Task: estimate the DFT (PBEsol) result for ZnHg2SeTe2 [Imm2] (remark: without LO-TO splitting).
Answer: ω_max(Γ) 178 1/cm